Calculations on the (101) surface of YZr4N4 in C2/m with r²SCAN yield a specific surface energy of 1.46 J/m^2.
Calculations on the (131) surface of V₅B₆ in Cmmm with r²SCAN yield a specific surface energy of 3.21 J/m^2.
With r2SCAN+rVV10, we obtain for the (201) surface of Zn2Sn2As3P in C2 a specific surface energy of 0.92 J/m^2.
Calculations on the (111) surface of strontium tetraborate (SrB₄O₇) in Pmn2₁ with r²SCAN yield a specific surface energy of 1.18 J/m^2.
Calculations on the (010) surface of Sb₆O₁₃ in Cm with r2SCAN+rVV10 yield a specific surface energy of 0.92 J/m^2.
With r²SCAN, we obtain for the (111) surface of Mg₂Zn₃Sn₆ in Cmcm (remark: perhaps lowered by a distortion) a specific surface energy of 0.36 J/m^2.
Calculations on the (001) surface of KWSbO₆ in Ima2 with r²SCAN (remark: may be polar) yield a specific surface energy of 1.10 J/m^2.
With r2SCAN+rVV10, we obtain for the (001) surface of TlSeS in C2 (remark: perhaps lowered by a distortion) a specific surface energy of 0.23 J/m^2.
Calculations on the (201) surface of tetragonal palladium(II) oxide in P4₂/mmc with r²SCAN yield a specific surface energy of 1.35 J/m^2.
With r2SCAN+rVV10, we obtain for the (011) surface of LaSiTe₃ in P2₁/c a specific surface energy of 0.43 J/m^2.
Calculations on the (021) surface of Sc5Co in Cmcm with r²SCAN (remark: perhaps lowered by a distortion) yield a specific surface energy of 1.12 J/m^2.
With r²SCAN, we obtain for the (10-10) surface of Rb2Te in P63/mmc a specific surface energy of 0.21 J/m^2.
With r2SCAN+rVV10, we obtain for the (001) surface of KCuSe2 in Pmmm a specific surface energy of 0.40 J/m^2.
Calculations on the (101̄1) surface of V₂PtC in P6₃/mmc with r²SCAN yield a specific surface energy of 2.46 J/m^2.
With r²SCAN, we obtain for the (001) surface of Sm₂PtGe₂ in C2/m a specific surface energy of 1.01 J/m^2.
With r²SCAN, we obtain for the (310) surface of Ta₂CrB₂ in P4/mbm (no spin) a specific surface energy of 3.93 J/m^2.